First-principles data

Q: What does ωB97X-D3(BJ) give for the gas-phase protolysis Cu(hfac)(vtms) + HI → Cu(vtms)I + Hhfac (Hhfac: hexafluoroacetylacetone (enol), hfac: hexafluoroacetylacetonate, vtms: vinyltrimethylsilane, SiC5H12)?
A: The Cu-O distance (reacting bond in the first reactant) is 1.97 Å, the Cu-O Mayer bond order (reacting bond in the first reactant) is 0.84, the Hirshfeld charge on the Cu in the first reactant is 0.46 e, the H-I distance (reacting bond in the second reactant) is 1.61 Å and the H-I Mayer bond order (reacting bond in the second reactant) is 0.99.

Q: What does ωB97X-D3(BJ) give for the reactant complex of the gas-phase ligand exchange Cu(acac)2 + SiH2I2 → Cu(acac)I + SiH2IOC(CH3)(CHC(CH3)(O)) (doublet; acac: acetylacetonate)?
A: The Cu-O distance (bond that the reaction breaks) is 1.93 Å, the Cu-O Mayer bond order (bond that the reaction breaks) is 1.11, the Si-I distance (bond that the reaction breaks) is 2.42 Å, the Si-I Mayer bond order (bond that the reaction breaks) is 1.12, the Cu-I distance (bond that the reaction forms) is 3.07 Å and the Cu-I Mayer bond order (bond that the reaction forms) is 0.13.